Simulation summary

DFT-r2SCAN run on MnAg2SiS4 in I-42m finished: DOS effective mass md* of the conduction band = 0.44 m₀, Nc at 300 K = 7.3e+18 cm^-3, gap to the next-higher conduction band in the same spin channel = 0.55 eV, hole effective mass = 2.1 m₀, hole density-of-states effective mass = 5.0 m₀, effective density of states in the valence band at 300 K = 2.8e+20 cm^-3
DFT-r2SCAN run on KGeH3 in P2_1/m finished: DOS effective mass md* of the conduction band = 0.72 m₀, Nc at 300 K = 1.5e+19 cm^-3, gap to the next-higher conduction band = 0.61 eV, hole effective mass = 1.3 m₀, hole density-of-states effective mass = 1.5 m₀, effective density of states in the valence band at 300 K = 4.4e+19 cm^-3